DFT results

formula  case  method  remark  result
thermal ALD of Mo on Mo(110) from Mo(PhMe)2, then chd  doses: 10 Pa for 2 s then 100 Pa for 10 s, with 5 s purges, chd: 1,3-cyclohexadiene  a mean-field microkinetic model on optB88-vdW//rev-vdW-DF2 (worse than guessing on published processes)  this model missed its lab check; the model has no sink for the precursor's carbon, so any that stays limits growth; no growth of Mo, with solid C favoured; that may be false, as this functional puts deposition too far uphill  net growth per cycle of molybdenum at a deposition temperature of 200 °C 0.00 atoms/nm²; net growth per cycle of molybdenum at a deposition temperature of 300 °C 0.00 atoms/nm²; net growth per cycle of molybdenum at a deposition temperature of 400 °C 0.00 atoms/nm²
the gas-phase dissociative ionization e⁻ + CuCp(SMe2) → CuCp⁺ + Me2S + 2 e⁻  -  PBE0-D3(BJ)//ωB97X-D3(BJ)  not checked against measurements  reaction threshold energy from thermochemistry at 0 K 9.12 eV
Zr monovacancy in a-Cu50Zr50  mean value over the sites sampled  r2SCAN  not checked against measurements; a learned potential made the glass; only 1 site gave a value; sites were chosen for an easy hop of the host's atom  ΔEf relative to bulk zirconium 2.32 eV
diamond (carbon)  substitutional Al impurity, net charge: +1, unpaired electrons: 2, free-carrier scattering omitted  r2SCAN + T-matrix and Boltzmann transport  this method missed its lab check on dopants that give free carriers; leaves out scattering by the defect's spin or reorientation; rough, as its spin state depends on the k-points; sensitive to a small gap between the defect's levels  critical defect concentration for a 10% drop in κL at 300 K 1.4e+18 cm^-3; critical defect concentration for a 50% drop in κL at 300 K 2.2e+19 cm^-3
isolated neutral Na–Lu diatomic system  lowest-energy state found, separate α and β spatial orbitals  scalar-relativistic r2SCAN  spin-contaminated, so the true ground state's may differ  net number of unpaired electrons at 0.8 Å 0.00; net number of unpaired electrons at 0.9 Å 0.00; net number of unpaired electrons at 1 Å 0.00; net number of unpaired electrons at 1.1 Å 0.00; net number of unpaired electrons at 1.2 Å 0.00; net number of unpaired electrons at 1.3 Å 0.00
Pca2₁ HfO2 with 6.25% Te on the cation sites  fully relaxed, one Hf30Te2O64 SQS, uniform switching through the tetragonal P4_2/nmc structure  r2SCAN+rVV10  this method missed its lab check; the tetragonal structure is distorted; real films switch at far lower fields  forward-switching intrinsic Ec, from the steepest gradient of the energy–polarization path 25.1 MV/cm; homogeneous-switching coercive field from the path's steepest slope, backward 23.8 MV/cm
gaseous In2(C2H7N2)2(Me)4 in the saturated vapor over solid In2(C2H7N2)2(Me)4 (C2H7N2 has SMILES CN(C)[NH-])  hypothetical molecular solid isotypic with the gallium analogue, P-1, Z(primitive) = 1  PBE0-D4//rev-vdW-DF2  the same calculation in rev-vdW-DF2 missed its lab check on differences between like compounds; melting and decomposition are ignored; this method overstates metal-organics' vapor pressures, on average over tenfold; the real compound may be bridged, and far less volatile  mol. frac. at temp. where VP is 1 Torr 1
adsorbate-free TiN(100)  ordered monolayer of the phosphonic acid C8H19O3P (R-PO(OH)2 → RPO3H* + ½ H2, R = octyl), 3.2 × 10¹⁴ molecules/cm², 2 per cell  rev-vdW-DF2  this kind of calculation missed its lab check  monolayer thickness (top atom of the uncoated surface to top atom of the molecules, excluding H) 9.2 Å